We ran PBEsol ΔSCF on r2SCAN+rVV10 geometries on a surface Ru atom (bonded to H and 9 Ru, and to C of the adsorbate; level with the adsorbate-free surface's top heavy atom; one of 4 alike) beside intact adsorbed HfCp2Me2 on clean (0001) surface of ruthenium (coverage 0.99 × 10¹⁴ cm⁻²) (remark: its lab check passed, but had no case like this; partly dissociated, with a bond stretched by over 18%) and found that its core-level Ru 3d5/2 binding energy (from the Fermi level, calibrated to one measured line) is 279.77 eV and its core-level Ru 3d5/2 binding-energy shift (relative to the substrate's own line) is -0.23 eV.